First-principles data

Compound & Space group & Case & Method & Remark & Result \\
\hline
diamond cubic silicon & - & point defect Fe_Si, N↑ − N↓ equivalent to 3 μB at q = +1 and 4 μB at q = 0 & HISS & a lower electronic state was found; the spin is unsure; from an extrapolated curve; such barriers missed their lab check, and real ones can be far lower & ΔEb for hole capture, q = 0 (classical, from potential energy curves along the configuration coordinate) 0.02 eV \\
HfSiO4 & I41/amd & vacancy of Si, net spin 1 μB at charge -3 and 0 μB at charge -4, in a metastable form at charge -4 & DD-r²SCAN & one charge is never the lowest (negative U); such barriers missed their lab check, and real ones can be far lower & classical thermal barrier for electron capture from the 1D configuration-coordinate model, starting charge state -3 1.38 eV; ΔEb for e⁻ capture (Marcus), initial charge state -3 1.20 eV; hole capture barrier from Marcus theory (initial charge state -4) 0.68 eV \\
α-alumina & - & point defect Ir_Al, N↑ − N↓ equivalent to 1 μB at q = -3 and 0 μB at q = -4 & HSE06 & one charge is never the lowest (negative U); an unsure charge correction; one vibration describes it poorly; such barriers missed their lab check, and real ones can be far lower & classical thermal barrier for electron capture from the 1D configuration-coordinate model, starting charge state -3 0.02 eV; ΔEb for e⁻ capture (Marcus), initial charge state -3 0.01 eV \\
4H-silicon carbide & - & point defect Be_C, at the k site of the C sublattice, magnetization 2 μB (charge state +2) and 3 μB (charge state +1), metastable geometry in charge state +2 & HSE06 & it has rearranged away from the named sites; one charge is never the lowest (negative U); one vibration describes it poorly; such barriers missed their lab check, and real ones can be far lower & classical thermal barrier for electron capture from the 1D configuration-coordinate model, starting charge state +2 2.20 eV; ΔEb for e⁻ capture (Marcus), initial charge state +2 0.28 eV; ΔEb for hole capture, q = +1 (classical, from potential energy curves along the configuration coordinate) 0.07 eV; hole capture barrier from Marcus theory (initial charge state +1) 0.01 eV \\
monoclinic gallium oxide & - & point defect Li_Ga, Ga site with O coordination number 4 and average bond distance 1.84 Å, supercell moment 1 μB for charge -1, 0 μB for charge -2, metastable atomic arrangement for charge -2 & HISS & the host also self-traps holes; from an extrapolated curve; such barriers missed their lab check, and real ones can be far lower & ΔEb for hole capture, q = -2 (classical, from potential energy curves along the configuration coordinate) 0.20 eV \\
beta-silicon nitride & - & point defect Se_N, N site, CN = 3 (Si), d_avg = 1.74 Å, M = 1 μB (q = -2), 0 μB (q = -3) & DD-r²SCAN & it has rearranged away from the named sites; one charge is never the lowest (negative U); the carrier changes its orbital on the way; one vibration describes it poorly; from an extrapolated curve; such barriers missed their lab check, and real ones can be far lower & classical thermal barrier for electron capture from the 1D configuration-coordinate model, starting charge state -2 0.14 eV \\
zinc-blende SiGe & - & point defect Fe_Si, ordered-alloy cell, N↑ − N↓ equivalent to 4 μB with defect charge 0 and 5 μB with defect charge -1 & HSE06 & the spin is unsure; from an extrapolated curve; such barriers missed their lab check, and real ones can be far lower & classical thermal barrier for electron capture from the 1D configuration-coordinate model, starting charge state 0 1.94 eV; ΔEb for hole capture, q = -1 (classical, from potential energy curves along the configuration coordinate) 0.24 eV \\
monoclinic HfO2 & P21/c & La on Hf's site next to a vacancy of O, on the O site with 3 Hf neighbours at a mean 2.08 Å, net spin 0 μB at charge -1 and 1 μB at charge -2 & DD-r²SCAN & such barriers missed their lab check, and real ones can be far lower & classical thermal barrier for electron capture from the 1D configuration-coordinate model, starting charge state -1 0.01 eV; ΔEb for e⁻ capture (Marcus), initial charge state -1 0.02 eV \\
baddeleyite (zirconia) & - & point defect Co_Zr, N↑ − N↓ equivalent to 5 μB at q = +2 and 4 μB at q = +1 & r2SCAN & the same atoms are lower as another defect; the spin is unsure; one charge would lose its carrier to a band; the host also self-traps holes; from an extrapolated curve; such barriers missed their lab check, and real ones can be far lower & ΔEb for hole capture, q = +1 (classical, from potential energy curves along the configuration coordinate) 0.27 eV; hole capture barrier from Marcus theory (initial charge state +1) 0.27 eV \\
hexagonal gallium nitride & - & point defect Ru_i, μ_tot(q = +1) = 1 μB, μ_tot(q = 0) = 0 μB, q = 0 in a metastable atomic configuration & HISS & one charge is never the lowest (negative U); a lower electronic state was found; the carrier changes its orbital on the way; such barriers missed their lab check, and real ones can be far lower & classical thermal barrier for electron capture from the 1D configuration-coordinate model, starting charge state +1 0.29 eV; ΔEb for e⁻ capture (Marcus), initial charge state +1 0.21 eV; hole capture barrier from Marcus theory (initial charge state 0) 1.20 eV \\
diamond-cubic Ge & Fd-3m & C on Ge's site next to interstitial H, net spin 1 μB at charge 0 and 0 μB at charge -1, in a metastable form at charge -1 & r2SCAN & from an extrapolated curve; such barriers missed their lab check, and real ones can be far lower & ΔEb for hole capture, q = -1 (classical, from potential energy curves along the configuration coordinate) 0.04 eV \\
alpha-quartz SiO2 & P3221 & interstitial Ir, net spin 2 μB at charge +1 and 1 μB at charge 0, in a metastable form at charge +1 & HISS & from an extrapolated curve; such barriers missed their lab check, and real ones can be far lower & classical thermal barrier for electron capture from the 1D configuration-coordinate model, starting charge state +1 2.00 eV \\
zinc-blende GaP & F-43m & Ru on Ga's site, net spin 0 μB at charge +1 and 1 μB at charge 0 & DD-r²SCAN & from an extrapolated curve; such barriers missed their lab check, and real ones can be far lower & classical thermal barrier for electron capture from the 1D configuration-coordinate model, starting charge state +1 1.96 eV \\
hexagonal lanthanum oxide & P-3m1 & point defect V_O, O site with La coordination number 4 and average bond distance 2.39 Å, supercell moment 0 μB for charge +2, 1 μB for charge +1, metastable atomic arrangement for charge +1 & r2SCAN & the host also self-traps holes; such barriers missed their lab check, and real ones can be far lower & ΔEb for hole capture, q = +1 (classical, from potential energy curves along the configuration coordinate) 1.34 eV; hole capture barrier from Marcus theory (initial charge state +1) 1.02 eV \\
ZB gallium arsenide & - & point defect V_Ga, N↑ − N↓ equivalent to 1 μB at q = -2 and 0 μB at q = -3 & DD-r²SCAN & such barriers missed their lab check, and real ones can be far lower & classical thermal barrier for electron capture from the 1D configuration-coordinate model, starting charge state -2 0.09 eV \\